First-principles data

When tetragonal AlSeZr [P4/nmm] is calculated with BLYP, the density of states within about 0.4 eV of the Fermi level is 0.770 states/eV per atom.